DFT results

Task: estimate the r2SCAN result for CaPmReN₄ (space group P2₁/m) (remark: 4f levels left out).
Answer: computed band-gap energy 2.36 eV

Task: estimate the r2SCAN result for HfZr₅N₅ (space group C2/m).
Answer: volume-normalized absorption cross section of a small nanosphere in water (400–700 nm) 23 μm²/μm³ and volume-normalized absorption cross section of a small nanosphere in water (700–1350 nm) 4.6 μm²/μm³

Task: estimate the r2SCAN result for La₃MnC₃ (space group Cmcm).
Answer: La 5d PDOS at E_F (states/eV/La atom) 0.55, La 4f PDOS at E_F (states/eV/La atom) 0.063, Mn 3d PDOS at E_F (states/eV/Mn atom) 0.61 and C 2p PDOS at E_F (states/eV/C atom) 0.15

Task: estimate the r2SCAN+rVV10 shifted to the HSE06 gap result for MgCd3S4 (space group P-43m).
Answer: refractive index in the long-wavelength limit 2.20, high-frequency dielectric constant 4.86, RI at 589 nm 2.32, threshold energy for direct absorption of 1 per micrometer 2.71 eV, computed onset–gap separation (E_onset − E_gap) 0.02 eV and threshold energy for direct absorption of 10 per micrometer 3.82 eV

Q: What does HSE06 give for RaSrSiS₄ (space group P2₁/m)?
A: The computed smallest direct gap is 4.26 eV, the computed SOC-corrected band gap is 4.22 eV and the computed minimum vertical band gap in the presence of SOC is 4.27 eV.

Q: What does r2SCAN+U give for NiAsO2 (space group R-3m)?
A: The Im ε_inter at ħω = 0.5 eV is 16, the Im ε_inter at ħω = 0.75 eV is 18, the Im ε_inter at ħω = 1 eV is 14, the Im ε_inter at ħω = 1.25 eV is 11, the Im ε_inter at ħω = 1.5 eV is 10 and the Im ε_inter at ħω = 2 eV is 7.2.

Task: estimate the r2SCAN result for Ca₃LaNi₈ (space group R3m).
Answer: minimum Ni–Ni interatomic distance 2.51 angstrom, Ca–Ni nearest-neighbor distance 2.90 angstrom and La–Ni nearest-neighbor distance 2.97 angstrom

Task: estimate the r2SCAN result for Au₃Cd (space group Pm3̄m).
Answer: Im ε_inter at ħω = 0.5 eV 32, Im ε_inter at ħω = 0.75 eV 8.6, Im ε_inter at ħω = 1 eV 4.1, Im ε_inter at ħω = 1.25 eV 2.5, Im ε_inter at ħω = 1.5 eV 1.8 and Im ε_inter at ħω = 2 eV 4.4

Q: What does r2SCAN give for ruthenium(IV) sulfide (space group Pnnm)?
A: The energy above hull (E_hull) is 31 meV per atom, the E_coh per atom is 4.74 eV atom⁻¹ and the density ρ is 5.95 g/cm^3.
Measurements on RuS2 (Pa-3) find a cohesive energy of 4.87 eV per atom (heats of formation). Measurements on RuS2 (pyrite, Pa-3) find a density of 6.248 g/cm³ (298 K, X-ray diffraction).

Task: estimate the r2SCAN result for ScZr2Ru5B2 (space group P4/mbm).
Answer: real permittivity ε′ at 633 nm 7.9 and imaginary part of the relative permittivity at 633 nm 17

Q: What does r2SCAN give for ScIrCuIn (space group F-43m)?
A: The CIELAB lightness L* is 71, the CIELAB a* is 6, the b* (CIELAB color) is -3 and the metric chroma C*_ab is 7.

Q: What does r2SCAN give for HfTaC (space group P3m1)?
A: The saturation magnetic polarisation J_s is 0.095 T and the DOS spin polarization at E_F is -26 %.